DFT results

Ca2ZnGe2O7 (space group P-421m), (110) surface, ending in GeO over 2 O, from the bulk band edges / r²SCAN / ionization potential 6.52 eV
Fe2TiO5 (space group #63), (001) surface plane, Fe-terminated, with O beneath, from the bulk band edges / HSE / ionization potential 6.50 eV
CaNb2O(P4O13)(P2O7) (space group C2/m), (110) surface, ending in 2 O (out of 3 O) over O (out of 3 O) and 2 P, from the bulk band edges / HSE / ionization potential 10.63 eV
BaTi4O9 (space group #59), (001) surface plane, terminated by 2 O, with O beneath, from the bulk band edges / HSE / ionization potential 8.28 eV
skutterudite Co2Ge3S3 (space group #148), (11-20) surface plane, Ge2S2-terminated, with Co4Ge2S2 beneath, from the bulk band edges / HSE / ionization potential 4.95 eV
FeTi2O5 (space group #63), (001) surface plane, FeO-terminated, with O beneath, from the bulk band edges / HSE / ionization potential 4.20 eV
ilmenite AgSbO3 (space group #148), (0001) surface plane, Ag-terminated, with 3 O beneath, from the bulk band edges / HSE / ionization potential 6.35 eV
Ba2Si3O8 (space group #4), (001) surface plane, O-terminated, with Ba beneath, from the bulk band edges / HSE / ionization potential 6.35 eV